Calculated properties

ScBiO3 (Pnma), (001) surface, 11.1 Å film by PET-OMAD-S (machine-learned potential) → surface energy 0.96 J/m²
Mg4As3 (I-43d, no. 220) by MS0 → density of states within about 0.4 eV of the Fermi level 0.486 states/eV per atom
WO2 (Pbcn, no. 60) by SCAN → density of states within about 0.4 eV of the Fermi level 0.246 states/eV per atom
Pb5S3Se2 (I4/mmm) by GGA-PBEsol (remark: without LO-TO splitting) → highest zone-center phonon 208 cm⁻¹
CuIr3In8 (Pm-3m, no. 221) by PET-MAD-S 1.6 (machine-learned potential) → bulk modulus 100 GPa
InSe3 (P1) by PET-OMat-S+D3(BJ) (machine-learned potential) → shear modulus (Hill average) 10.27 GPa, Young's modulus (Hill average) 26.54 GPa, Poisson's ratio (Hill average) 0.292
half-Heusler TbPtSb(110), 4.6 Å film by GGA-PBEsol → mean distance to the nearest neighbour 2.671 Å, distance between the film's outermost nuclei 2.390 Å, shortest distance between two atoms 2.638 Å
CaTi2Ir3(110) (P4/mmm, no. 123), 8.6 Å film by HSE06 hybrid DFT → calculated band gap 0.00 eV